| Formula | Space group | Case | Method | Remark | Enthalpy of formation [eV/atom] | observed |
|---|---|---|---|---|---|---|
| monoclinic zirconium tungsten tin sulfide ZrWSn₂S₈ | C2/m | - | r²SCAN | - | -0.8 | - |
| tetragonal lanthanum cobalt nickel germanide LaCoNiGe₂ | P4/nmm | SL with (m, n) = (1, 1) | GGA-PBE | - | -0.6 | - |
| hexagonal Cd₂TeSe | P6₃mc | - | PET-OMat-S (machine-learned potential) | - | -0.5 | - |
| Be2YNbSi2 | P-3m1 | - | r²SCAN | - | -0.6 | - |
| MoWAl2N4 | P3m1 | 1 + 1 superlattice | LDA | - | -0.9 | - |
| rhombohedral perovskite AlLaO₃ | - | - | GGA-PBEsol | - | -3.4 | formation enthalpy -1801.6 kJ/mol, or -3.7345 eV/atom (perovskite, 298 K) |
| orthorhombic potassium platinum selenide K₂PtSe₂ | Immm | - | PET-MAD-S 1.6 (machine-learned potential) | - | -1.1 | - |
| orthorhombic Na₂GeO₃ | Cmc2₁ | - | LDA | - | -2.1 | - |
| tetragonal Mn₂Co₂SbAs | P4̄m2 | SL with (m, n) = (2, 2) | r²SCAN | doubtful: it includes the strain energy of another functional's geometry | -0.2 | - |
| tetragonal CsSnBrICl | P4/mmm | SL with (m, n) = (2, 2) | PET-OMAD-S (machine-learned potential) | - | -1.3 | - |
| trigonal cadmium mercury zinc sulfide CdHgZn₂S₄ | P3m1 | SL with (m, n) = (2, 2) | PET-MAD-S 1.6+D3(BJ) (machine-learned potential) | - | -0.8 | - |
| tetragonal MnCoPtNi intermetallic | P4mm | - | GGA-PBE | doubtful: it includes the strain energy of another functional's geometry | 0.0 | - |